Computed values

Compound	Symmetry	Theory	Result
4H-ZnS	P6₃mc	G0W0@r2SCAN (with r2SCAN's spin-orbit coupling added)	theoretical least direct gap by G0W0 with spin-orbit coupling 3.69 eV; theoretical excess of the least direct gap over the band gap by G0W0 with spin-orbit coupling 0.00 eV
SmPt₂B₂C	I4/mmm	r²SCAN	formation energy -0.72 eV/atom